Computed values

According to PBEsol, tetragonal Be2STe (No. 122) ((001)-plane biaxial strain: +2.4%) has a static dielectric constant of 9.
At the PET-OMAD-S (machine-learned potential) level, SrLaAu2P2 (P-3m1) (remark: without LO-TO splitting) shows a highest Γ-point phonon frequency of 256 cm-1.
According to LDA, rhombohedral Sb2Te3 (R-3m) (-1.6% uniaxial strain along [1-100]) has a lowest optical-branch frequency at the BZ center (negative for an imaginary mode) of 52.49 cm-1.
According to r²SCAN, MgTiSiO5 (Cc) (remark: without LO-TO splitting) has a highest Γ-point phonon frequency of 1009 cm-1.
At the vdW-DF3-opt2 level, Sc4Se5S (Fdd2) (remark: doubtful: it includes the strain energy of another functional's geometry) shows an E_form of -1.8 eV per atom.
At the MACE-MPA-0+D3(BJ) (machine-learned potential) level, monoclinic CsSbO2 (No. 15) (remark: doubtful: it relaxed to a cell whose proportions differ from the given one's by over 8%) shows an E_form of -1.7 eV per atom.
According to MVS, Au3Sn6BiSb2 (C2/m) (+1.5% uniaxial strain along [001]) has a DOS within ~0.4 eV of EF of 0.414 states/eV per atom.
At the HSE06 level, ZrCuSn (P63/mmc) (remark: doubtful: it includes the strain energy of another functional's geometry) shows a relative energy vs. the P63mc polymorph of 4.11 meV per atom.